First-principles data

According to ωB97X-D3(BJ), gaseous Al(CF3)⁻ (doublet, anion of: (trifluoromethyl)aluminium) has a Al-C distance of 2.153 Å.

At the ωB97X-D3(BJ) level, gaseous AlMe(NHtBu) (name: (tert-butylamido)(methyl)aluminium) shows a Al-C distance (center to ligand) of 1.972 Å, a Al-N distance of 1.784 Å and a C-Al-N angle of 115 degrees.

According to ωB97X-D3(BJ), the transition state of the gas-phase ligand exchange Ru(EtCp)2 + AlCl3 → Ru(EtCp)Cl + Al(EtCp)Cl2 (singlet path, step 1 of 2) has a Al-C distance (bond that the reaction forms) of 2.01 Å and a Al-C Mayer bond order (bond that the reaction forms) of 0.75.

According to ωB97X-D3(BJ), the transition state of the gas-phase ligand exchange Pt(CH3)3Cp + AlH3 → PtH(CH3)3 + AlH2Cp (singlet path, step 1 of 2) has a Al-C distance (bond that the reaction forms) of 2.33 Å and a Al-C Mayer bond order (bond that the reaction forms) of 0.36.

According to ωB97X-D3(BJ), the transition state of the gas-phase ligand exchange Ir(MeCp)(chd) + AlH3 → IrH(chd) + AlH2(MeCp) (singlet path, step 1 of 2; chd: 1,3-cyclohexadiene) has a Al-C distance (bond that the reaction forms) of 2.41 Å and a Al-C Mayer bond order (bond that the reaction forms) of 0.38.

According to ωB97X-D3(BJ), the transition state of the gas-phase silylation Al(CH3CH(CH3)O)(CH3)2 + SiH4 → Al(CH3CH(CH3)O)(SiH3)(CH3) + CH4 (singlet path) has a Al-C distance (breaking bond) of 2.11 Å, a Al-C Mayer bond order (breaking bond) of 0.67, a H-Si distance (breaking bond) of 1.89 Å, a H-Si Mayer bond order (breaking bond) of 0.37, a Al-Si distance (forming bond) of 2.63 Å and a Al-Si Mayer bond order (forming bond) of 0.45.

At the ωB97X-D3(BJ) level, gaseous AlMe2I⁺ (doublet, cation of: iododimethylaluminium) shows a Al-C distance (center to ligand) of 1.920 Å, a Al-I distance of 2.668 Å, a C-Al-C angle of 149 degrees, a smallest C-Al-I angle of 105 degrees and a largest C-Al-I angle of 106 degrees.

According to ωB97X-D3(BJ), the reactant complex of the gas-phase ligand exchange Mo(CH2CHCH2)Cp(CO)2 + Al(CH3)3 → Mo(CH2CHCH2)(CH3)(CO)2 + Al(CH3)2Cp (singlet) has a Al-C distance (bond that the reaction forms) of 4.19 Å and a Al-C Mayer bond order (bond that the reaction forms) of 0.00.